Calculated properties

At the PBEsol level, AlTaO4 (Pnc2) shows a formation enthalpy of -3.0 eV per atom.
At the WC level, Pd4GeSi3 (Pm, no. 6) (remark: doubtful: it includes the strain energy of another functional's geometry) shows a formation enthalpy of -0.6 eV per atom.
At the PBE level, NbW2MoSi8 (P2/m, no. 10) shows a formation enthalpy of -0.4 eV per atom.
According to LDA, MnCoPtNi (Pmmm) (remark: doubtful: it includes the strain energy of another functional's geometry) has a formation enthalpy of 0.0 eV per atom.
At the PBEsol level, Fe2Co4TlGa (R-3m, no. 166) (remark: doubtful: it includes the strain energy of another functional's geometry) shows a formation enthalpy of 0.1 eV per atom.
At the LAK level, Cd4Sb2O (I4/mmm, no. 139) (remark: doubtful: it includes the strain energy of another functional's geometry) shows a formation enthalpy of -0.3 eV per atom.
At the PET-OMat-S (machine-learned potential) level, YTaSe4 (P-6m2, no. 187) (remark: doubtful: it includes the strain energy of another functional's geometry) shows a formation enthalpy of -0.9 eV per atom.
According to PBEsol, HfTi2WO8 (Imm2, no. 44) has a formation enthalpy of -2.9 eV per atom.